Calculated properties

monoclinic NiCo2Se4 [C2/m] | r²SCAN | elastic tensor component C11 109 GPa | elastic tensor component C12 44.4 GPa | elastic tensor component C13 44.0 GPa | elastic tensor component C22 183 GPa | elastic tensor component C23 68.9 GPa | elastic tensor component C33 154 GPa
AgGa [Pnma] | r²SCAN | elastic tensor component C11 127 GPa | elastic tensor component C12 72.8 GPa | elastic tensor component C13 58.2 GPa | elastic tensor component C22 102 GPa | elastic tensor component C23 67.3 GPa | elastic tensor component C33 148 GPa
RhSbSe3 [Pnma] | r²SCAN | elastic tensor component C44 21.7 GPa | elastic tensor component C55 27.3 GPa | elastic tensor component C66 43.0 GPa
Hf2Ga2Al3 [C2/m] | r²SCAN | elastic tensor component C11 267 GPa | elastic tensor component C12 62.5 GPa | elastic tensor component C13 45.8 GPa | elastic tensor component C22 208 GPa | elastic tensor component C23 93.2 GPa | elastic tensor component C33 199 GPa
Zr3O3N2 [Cm] | r²SCAN | elastic tensor component C11 318 GPa | elastic tensor component C12 148 GPa | elastic tensor component C13 107 GPa | elastic tensor component C22 305 GPa | elastic tensor component C23 123 GPa | elastic tensor component C33 317 GPa
HfNi5P2 [Immm] | r²SCAN | elastic tensor component C44 54.7 GPa | elastic tensor component C55 101 GPa | elastic tensor component C66 80.9 GPa
Fe11O12 [P-1] | r2SCAN+U | elastic tensor component C24 -15.0 GPa | elastic tensor component C25 2.7 GPa | elastic tensor component C26 1.9 GPa | elastic tensor component C34 -1.2 GPa | elastic tensor component C35 4.8 GPa | elastic tensor component C36 6.1 GPa
Y2ReC2 [Pnma] | r²SCAN | elastic tensor component C11 246 GPa | elastic tensor component C12 57.8 GPa | elastic tensor component C13 76.6 GPa | elastic tensor component C22 285 GPa | elastic tensor component C23 66.6 GPa | elastic tensor component C33 216 GPa
Ti2FePt9 [P4/mmm] | r²SCAN | elastic tensor component C11 364 GPa | elastic tensor component C12 200 GPa | elastic tensor component C13 200 GPa | elastic tensor component C33 361 GPa | elastic tensor component C44 135 GPa | elastic tensor component C66 136 GPa
SrSeO3 [P21/c] | r²SCAN | elastic tensor component C44 29.8 GPa | elastic tensor component C55 14.4 GPa | elastic tensor component C66 23.9 GPa | elastic tensor component C15 -7.9 GPa | elastic tensor component C25 -5.7 GPa | elastic tensor component C35 2.7 GPa
La2RhGa [P21/m] | r²SCAN | elastic tensor component C11 69.1 GPa | elastic tensor component C12 38.0 GPa | elastic tensor component C13 37.9 GPa | elastic tensor component C22 92.4 GPa | elastic tensor component C23 58.7 GPa | elastic tensor component C33 91.4 GPa
Ba3Bi2ScO9 [P-3m1] | r²SCAN | elastic tensor component C11 234 GPa | elastic tensor component C12 76.6 GPa | elastic tensor component C13 81.8 GPa | elastic tensor component C33 229 GPa | elastic tensor component C44 84.5 GPa | elastic tensor component C14 -7.0 GPa